DFT results

r²SCAN predicts that HoRu2SiC (space group Cmcm) has a modulus of rigidity of 84 GPa and a modulus of elasticity in tension of 220 GPa.